Nb2Ir3Ru3 [P-3m1, trigonal] by r2SCAN meta-GGA => enthalpy of formation -0.41 eV per atom
Co4NiCu5 [Cm, monoclinic], +2.4% biaxial strain in (100), no Poisson relaxation by PET-OMat-S (machine-learned potential) => energy relative to the unstrained structure 14.29 meV per atom, average in-plane stress (tensile positive) 7.963 GPa
Rb3KIn4P4H4 [R3m, rhombohedral] by HSE06 hybrid DFT => calculated minimum direct band gap 2.176 eV
BaSr2CaS4 [Cmmm, orthorhombic], (001) in-plane biaxial strain of -2% by MS0 => directionally averaged hole effective mass (harmonic mean) 0.614 m0, energy relative to the unstrained structure 7.898 meV per atom, average in-plane stress (tensile positive) -2.233 GPa
LaTeF [P4/nmm, tetragonal] by DFT (PBEsol) => density ρ 6.971 g/cm³, mean distance to the closest neighbouring atom 2.807 Å, cell parameter a 4.251 Å, c lattice constant 7.526 Å, average La-site bond length (4 nearest neighbors) 2.591 Å
KHI2 [R-3m] by r2SCAN meta-GGA => me* 0.57 m0
Eu3HgSTe3 [R3m, rhombohedral], (11-20) in-plane biaxial strain of +2% by DFT (PBEsol) => magnetic moment per atom 2.61 μB per atom
Cu2CrCl6 [R3, rhombohedral] by optPBE-vdW => magnetic moment per atom 0.22 μB per atom